Computed values

MACE-MPA-0 (machine-learned potential) gives orthorhombic NiCo3SiGe (No. 31) an incompressibility of 205 GPa.
MACE-MPA-0 (machine-learned potential) gives orthorhombic SnPtRuTi (No. 44) an incompressibility of 197 GPa.
PBEsol predicts that monoclinic La8Sb2Te4SeS (No. 12) has an incompressibility of 64 GPa.
HSE06+D3 gives monoclinic AsPN2F4 (No. 8) an incompressibility of 16 GPa.
EAM (force field) predicts that Pt3AgAu (Cm) has an incompressibility of 205 GPa.
PBEsol predicts that orthorhombic Al3Ni2CoZr2Hf (No. 38) has an incompressibility of 152 GPa.
MACE-MPA-0 (machine-learned potential) gives tetragonal Co2YGe2 (No. 129) an incompressibility of 127 GPa.
HSE06 predicts that orthorhombic TiZr2HfSi8 (No. 38) has an incompressibility of 138 GPa.
MACE-MPA-0 (machine-learned potential) predicts that rhombohedral RhCr2N (No. 160) has an incompressibility of 187 GPa.
PBEsol gives orthorhombic Hg2CdSTe2 (No. 36) an incompressibility of 47 GPa.
r2SCAN predicts that monoclinic Pt2TaZr3Ge4 (No. 8) has an incompressibility of 165 GPa.
MACE-MPA-0 (machine-learned potential) gives tetragonal Au4PtPdCa (No. 119) an incompressibility of 109 GPa.
PBEsol predicts that cubic SrGeS3 (No. 221) has an incompressibility of 70 GPa.
EAM (force field) predicts that tetragonal Ni2CoTa (No. 119) has an incompressibility of 215 GPa.
PBEsol gives Be4FeSi (F-43m) an incompressibility of 182 GPa.
PBE0+SOC gives rhombohedral BeCs4As2 (No. 166) an incompressibility of 13 GPa.
PBEsol gives monoclinic CrNbMo2W2C6 (No. 8) (remark: doubtful: it relaxed to a cell whose proportions differ from the given one's by over 8%) an incompressibility of 361 GPa.
PET-OMat-S (machine-learned potential) gives orthorhombic Nb3Ti3Ge4 (No. 38) an incompressibility of 153 GPa.
PET-OMat-S (machine-learned potential) gives monoclinic Al2InPd8 (No. 12) an incompressibility of 142 GPa.
PET-OMAD-S (machine-learned potential) predicts that Sr2CaPt7Al2 (R-3m) has an incompressibility of 127 GPa.
PBEsol predicts that tetragonal PtIrSc2 (No. 123) has an incompressibility of 166 GPa.
PET-OMAD-S (machine-learned potential) predicts that tetragonal In2PAs (No. 123) has an incompressibility of 69 GPa.
PET-OMat-S+D3(BJ) (machine-learned potential) gives AgAlSe2 (P-4m2) an incompressibility of 60 GPa.
PET-OMat-S (machine-learned potential) predicts that rhombohedral NiSrSi2 (No. 160) has an incompressibility of 78 GPa.
PBEsol gives hexagonal Al2Pd4YCa (No. 187) an incompressibility of 86 GPa.
MACE-MPA-0 (machine-learned potential) gives monoclinic Al2Ga2InB3P8 (No. 3) an incompressibility of 85 GPa.
PET-OMAD-S (machine-learned potential) predicts that monoclinic Ga6Cd3Zn2LiBa3 (No. 5) has an incompressibility of 42 GPa.
SevenNet-l3i5 (machine-learned potential) predicts that Co5BSi2 (I4/mcm) (remark: doubtful: the cell is unstable against strain in DFT) has an incompressibility of 228 GPa.
PBEsol gives cubic AlSr3O (No. 221) an incompressibility of 43 GPa.
PET-OMat-S (machine-learned potential) predicts that monoclinic Ni2HfTe3 (No. 12) has an incompressibility of 47 GPa.
PET-MAD-S 1.6+D3(BJ) (machine-learned potential) predicts that tetragonal Ag2BaF12 (No. 115) has an incompressibility of 23 GPa.
EAM (force field) predicts that rhombohedral CoFe6 (No. 148) has an incompressibility of 176 GPa.